DFT results

GaN, gallium–nitrogen divacancy (V_Ga–V_N), ground-state configuration in each charge state | HSE06 (remark: not checked against measurements) | ΔV_rel (q = -1, EF = EV) -1.6 Å3 | relaxation volume in charge state -1 with the Fermi level at the conduction band minimum -7.7 Å3 | strain derivative of the defect formation energy, dE_f/dε, for biaxial tension in the (001) plane, q = -1, EF at the VBM 44 meV/% | strain sensitivity of the defect formation energy under [100] uniaxial tensile stress, signed minimum over orientations (q = -1, Fermi level at VBM) -9 meV/% | upper limit over orientations of the formation energy vs. tensile strain slope, uniaxial stress along [100], charge -1, Fermi energy at the valence band edge 58 meV/%
MgO, substitutional titanium on the magnesium site (Ti_Mg), ground-state configuration in each charge state | r2SCAN (remark: not checked against measurements) | ΔV_rel (q = +1, EF = EV) 2.3 Å3 | relaxation volume in charge state +1 with the Fermi level at the conduction band minimum 12.1 Å3
InP (#216), Y_In at the (111) CTB, rotation-type twin, total supercell charge 0 | r2SCAN (VASP) | relaxation volume at a bulk-like site far from the fault plane 10.0 Å3
4H-SiC (P63mc), interstitial C next to interstitial O, in its lowest form at each charge | r2SCAN (remark: not checked against measurements) | ΔV_rel (q = +1, EF = EV) 18.8 Å3 | relaxation volume in charge state +1 with the Fermi level at the conduction band minimum 19.2 Å3 | strain derivative of the defect formation energy, dE_f/dε, for biaxial tension in the (001) plane, q = +1, EF at the VBM -292 meV/% | strain sensitivity of the defect formation energy under [100] uniaxial tensile stress, signed minimum over orientations (q = +1, Fermi level at VBM) -165 meV/% | upper limit over orientations of the formation energy vs. tensile strain slope, uniaxial stress along [100], charge +1, Fermi energy at the valence band edge -21 meV/%